DFT results

Compound	System	Theory	Remark	Result
uncovered (111) face of CoSi2 with a terminal silicon–cobalt–silicon trilayer	Cl atom (bonded to Ta, and to Si of the surface; one of 2 alike) of intact adsorbed TaCl5, coverage 0.91 per nm²	r²SCAN+rVV10	at best metastable, as a reacted form is lower	bond distance R(Cl–Ta) 2.61 Å; r(Cl_ads–Si_surf) 2.20 Å; height above the topmost non-hydrogen atom of the adsorbate-free surface 2.1 Å
TaN(100) (cubic, clean, distorted)	Cl atom (bonded to Ta of the surface) of reacted ClF3 (split into Cl (on Ta) and 3 × F (on Ta)), coverage 0.65 per nm²	r²SCAN+rVV10	the thin slab distorts; the surface is metastable, as it has a lower form; other products may be lower	r(Cl_ads–Ta_surf) 2.38 Å; height above the topmost non-hydrogen atom of the adsorbate-free surface 1.8 Å
clean RuAl(110)	Cl atom (in Cl4Ta; bonded to Ta, and to 2 Ru of the surface) of reacted TaCl5 (split into Cl4Ta (on Al and Ru) and Cl (on Al and Ru)), coverage 1.00 per nm²	r²SCAN+rVV10	other products may be lower	bond distance R(Cl–Ta) 2.65 Å; distance from Cl to the nearest surface Ru atom 2.50 Å; distance from Cl to the farthest surface Ru atom bonded to it 2.65 Å; height above the topmost non-hydrogen atom of the adsorbate-free surface 2.3 Å
clean TiN(100)	Cl atom (bonded to Ta) of intact adsorbed TaCl5, coverage 0.86 per nm²	r²SCAN+rVV10	-	bond distance R(Cl–Ta) 2.38 Å; height above the topmost non-hydrogen atom of the adsorbate-free surface 4.6 Å